| compound | symmetry | method | formation energy [eV per atom] |
|---|---|---|---|
| cubic CuH$_{6}$Na$_{2}$Pd | #225 | DFT-r2SCAN | -0.20 |
| orthorhombic PtS$_{3}$Sn | #62 | HSE06+D3 | -0.43 |
| LuSI | Pmmn | r2SCAN+D4 | -2.02 |
| NaRhSn | Pnma | DFT-PBEsol | -0.29 |